Computed values

Task: estimate the PBE result for zircon-type GdO4V (under biaxial strain of +2% in the (001) plane, other dimensions fixed).
Answer: net spin moment 1.17 μ_B/atom

Task: estimate the rev-vdW-DF2 result for NiPS3 (space group C2/m, monoclinic) ([010]–[001] shear strain: +5.4%).
Answer: net spin moment 0.00 μ_B/atom

Task: estimate the PBEsol result for NiO6Si2Zn (space group C2/c, monoclinic).
Answer: net spin moment 0.20 μ_B/atom

Q: What does PBEsol give for FeSe (space group P63/mmc, hexagonal) ([1-100] axis strained uniaxially by -0.75%)?
A: The net spin moment is 0.89 μ_B/atom.

Task: estimate the PBE result for C3CrMoTa (space group P3m1, trigonal).
Answer: net spin moment 0.27 μ_B/atom

Task: estimate the PBE result for Co4NbTa (space group P-6m2, hexagonal) (under biaxial strain of +2.4% in the (0001) plane, other dimensions fixed).
Answer: net spin moment 0.36 μ_B/atom

Task: estimate the PBEsol result for InScNiO4 (space group I4mm) (on the lattice of LaScNiO4).
Answer: net spin moment 0.05 μ_B/atom

Task: estimate the PBE+U result for As3Fe2O10 (space group P21/m, monoclinic).
Answer: net spin moment 0.00 μ_B/atom

Q: What does PBEsol give for Nd2O4Pd (space group I4/mmm, tetragonal) (in the Nd2CuO4 lattice)?
A: The net spin moment is 0.81 μ_B/atom.

Task: estimate the PBE result for Co6Ge6Ti (space group P6/mmm, hexagonal).
Answer: net spin moment 0.01 μ_B/atom

Q: What does PBEsol give for Al8CrMo (space group C2/m, monoclinic)?
A: The net spin moment is 0.07 μ_B/atom.

Task: estimate the MS2 result for orthorhombic GdO3Sc.
Answer: net spin moment 1.40 μ_B/atom

Task: estimate the PBE result for a two-dimensional (2D) nanosheet of Br6FeRu (under an in-plane biaxial strain of +1.6%).
Answer: net spin moment 0.75 μ_B/atom

Q: What does revPBE give for GeTi2VO8 (space group Cmm2) (on the lattice of HfTi2VO8)?
A: The net spin moment is 0.08 μ_B/atom.

Task: estimate the LDA result for MnBi2P2I2 (space group R-3m) (-1.5% biaxial strain in the (0001) plane).
Answer: net spin moment 0.65 μ_B/atom

Q: What does LDA give for CuGe2O5Sn (space group P3m1, trigonal) (under biaxial strain of +1.5% in the (0001) plane, other dimensions fixed)?
A: The net spin moment is 0.04 μ_B/atom.

Task: estimate the PBEsol result for fcc Ni.
Answer: net spin moment 0.64 μ_B/atom
When Ni (Fm-3m) is measured, the saturation moment per atom is 0.62 μB (fcc).

Q: What does PBE give for N5VW4 (space group I4/m, tetragonal) (under an applied pressure of 1.5 GPa) (remark: doubtful)?
A: The net spin moment is 0.22 μ_B/atom.

Q: What does PBE+rVV10L give for ScCo2 (space group Fd-3m)?
A: The net spin moment is 0.59 μ_B/atom.

Q: What does PBE give for LaTiFe4Si4 (space group C2/m) (remark: doubtful)?
A: The net spin moment is 0.05 μ_B/atom.

Task: estimate the LDA result for MnNi2Pt (space group Pmmm, orthorhombic).
Answer: net spin moment 1.17 μ_B/atom

Q: What does PBEsol+U give for BiMn2O6Sb (space group R3, rhombohedral) (antiferromagnetic order between adjacent (0001) planes)?
A: The net spin moment is 0.20 μ_B/atom.

Q: What does r2SCAN give for Al2CoRh (space group P4/mmm, tetragonal)?
A: The net spin moment is 0.09 μ_B/atom.

Task: estimate the PBE result for CdCoO2 (space group R-3m, rhombohedral) (+3.6% biaxial strain parallel to (0001)).
Answer: net spin moment 0.76 μ_B/atom